Simulation summary

1. Ti_Al in Al3Ti(110) (Al termination, depth 4.0 Å): BEEF-vdW on rescaled rev-vdW-DF2 geometries (remark: the same calculation in rev-vdW-DF2 missed its lab check on pure metals) substitution energy (Ti taken from solid Ti, Al returned to solid Al) 0.30 eV
2. graphite(0001), one impact of a neutral 48 eV Ar atom, incident along the normal, aimed at a point 0.1 Å from the middle of the widest gap between the top atoms, on a line that passes 1.32 Å from C at the top and 1.36 Å from C at the top, slab at 0 K, depths below the host's highest atom, negative above it: r2SCAN molecular dynamics (remark: one trajectory, not a mean) kinetic energy of the projectile (at 0.9 fs) 48.02 eV, kinetic energy of the projectile (at 5.1 fs) 47.53 eV, kinetic energy of the projectile (at 9.5 fs) 44.07 eV, kinetic energy of the projectile (at 14.2 fs) 30.72 eV, kinetic energy of the projectile (at 16.4 fs) 22.17 eV, kinetic energy of the projectile (at 22.6 fs) 6.19 eV
3. Mo((CH3)3CN)2(N(CH3)2) adsorbed on Mo(110): rev-vdW-DF2 net Bader charge on the adsorbate -1.45 e, work function change on adsorption (one adsorbate per 1.75 nm²) -1.22 eV, highest harmonic wavenumber of the adsorbate 3031 cm-1
4. gas-phase reaction TiCl3(Me-amd) → TiCl3 + Me-amd, Me-amd: N,N'-dimethylacetamidinato: PBE0-D3(BJ) shortest Ti-N distance to the leaving ligand in the reactant 2.014 Å, longest Ti-N distance to the leaving ligand in the reactant 2.070 Å, total Wiberg-Mayer bond order to the leaving ligand 1.18, Bader charge on the leaving ligand in the reactant -0.40 e, electronic dissociation energy to unrelaxed fragments 432 kJ/mol
5. the reaction PF* → F* + P* on Si-terminated NiSi2(111): r2SCAN+rVV10//rev-vdW-DF2 (remark: the same calculation in rev-vdW-DF2 missed its lab check) activation barrier from the adsorbed reactant 0.53 eV
6. am-In2O3, O atom (bonded to 4 In; 3.97 Å from the defect) at interstitial H (charge -1; as H on metal; nearest metals In at 1.9 Å, In at 2.0 Å, In at 2.9 Å, In at 3.1 Å and In at 3.1 Å): DFT-r2SCAN (remark: such values missed their lab check; a learned potential made the glass; usually not the lowest form at this charge) quadrupole coupling C_Q of ¹⁷O -1.64 MHz, field-gradient asymmetry η 0.49
7. interstitial O2 in amorphous InGaZnO_x (In:Ga:Zn = 1:1:4), charge 0, as a triplet O2 molecule, with O bonded to Zn at 2.48 Å, and O bonded to no metal: DFT-r2SCAN (remark: a learned potential made the glass) O-O bond length 1.219 Å, highest harmonic wavenumber of the defect's atoms, with the host held 1484 cm-1, mean Bader charge of that O -0.08 e
8. LuNiP (#194), after r2SCAN structural relaxation: DFT-r2SCAN mean Fermi velocity 5.17 ×10⁵ m/s
9. amorphous Al2O3 with 7.2 OH per nm², reaction O-H* + InCp → O-In* + CpH (InCp = (cyclopentadienyl)indium), 1.11 nm² cell: HSE06-D3(BJ)//r2SCAN+rVV10 (remark: not checked against measurements; one patch of a glass that a learned potential made; the slab has a lower form) reaction energy (from the separated reactants to the adsorbed products) -0.90 eV, reaction energy (from the separated reactants to the separated products) -0.34 eV, desorption energy of the gaseous product 0.56 eV
10. the L12 Al3Sc(111) / 11.5 Cl atoms per nm² / L12 Al3Sc(111) junction, listed from the bottom up, close-packed rows parallel, the two leads aligned: DFT-r2SCAN (remark: an idealized interface; a lower structure may exist) mean Bader charge of the interlayer's Cl atoms -0.75 e, shortest Cl-Al distance 2.31 Å, shortest Cl-Sc distance 2.45 Å
11. polar orthorhombic (Pca21) HfO2 with Sn on 12.5% of the cation sites, fully relaxed Hf28Sn4O64 supercell, one special quasi-random structure: DFT (LDA) (remark: not checked against measurements) mean optical permittivity 5.15
12. copper (#225), Ru solute atom at the (111) surface, ruthenium adatom at a terrace site, coverage of one atom per 7.6 Å of step, on unreconstructed vicinal (332) with terraces of width 11.7 Å and close-packed B steps exposing triangular microfacets: DFT-PBEsol (remark: converged only to about 0.04 eV) change in the work function from the clean surface's -0.31 eV
13. amorphous In-Ga oxide (In:Ga = 3:1), O atom (bonded to 4 In; 3.21 Å from the defect) at an O vacancy holding one H (charge +1; as H on metal; the missing O was bonded to 4 In; nearest metals In at 2.0 Å, In at 2.4 Å, In at 2.5 Å, In at 2.6 Å and In at 3.2 Å): DFT-r2SCAN (remark: not checked against measurements; a learned potential made the glass; without the cell's charged background, about 0.2 eV higher per unit of positive charge; with the core hole its sign may differ) initial-state O 1s binding-energy shift (relative to its element's mean in the defect-free film) 0.52 eV, initial-state O 1s binding-energy shift (relative to the same atom without the defect) 0.11 eV
14. thermal ALD of TiSi2 with TiI4 precursor followed by Si3H8 co-reactant on TiSi2(021) (C49 phase, Si termination, a < c < b), doses: 10 Pa for 2 s then 100 Pa for 10 s, with 5 s purges: a mean-field microkinetic model on r2SCAN+rVV10//rev-vdW-DF2 (worse than guessing on published processes) (remark: this model missed its lab check; some by-products' volatility is assumed; no growth of TiSi2; that may be false, as this functional puts deposition too far uphill) net Si growth per cycle (200 °C) 0.00 atoms/nm², net Ti growth per cycle (200 °C) 0.00 atoms/nm², net Si growth per cycle (300 °C) 0.24 atoms/nm², net Ti growth per cycle (300 °C) 0.12 atoms/nm²
15. clean (110) surface of tungsten, reaction Mo(CO)6 → Mo(CO)5* + CO* at a full inhibitor layer of benzaldehyde (bound by benzaldehyde → C7H5O* + ½ H2; 2.0 per nm²), 1.48 nm² of surface per supercell: r2SCAN+rVV10 (remark: not checked against measurements; from a constrained structure, not a true saddle) transition-state energy (relative to the separated reactants) 0.12 eV, activation barrier (from the adsorbed state) 0.80 eV, shift of the transition-state energy by the inhibitor (inhibited less uninhibited surface, each at its best site) 5.72 eV
16. RuOF(ads) → RuO(ads) + F(ads) on Ru(0001) at an O precoverage of 7.9 nm⁻², slab area 1.02 × 10⁻¹⁴ cm² per cell: harmonic transition-state theory on r2SCAN+rVV10//rev-vdW-DF2 (remark: the same calculation in rev-vdW-DF2 missed its lab check on clean surfaces' barriers; the barrier may be too high, as the path starts above the reactants' lowest state) log10 of the forward rate constant in s⁻¹ (200 °C) -1.3, log10 of the forward rate constant in s⁻¹ (300 °C) 1.3, log10 of the forward rate constant in s⁻¹ (400 °C) 3.0, log10 of the backward rate constant in s⁻¹ (300 °C, per site at unit coverages) 10.0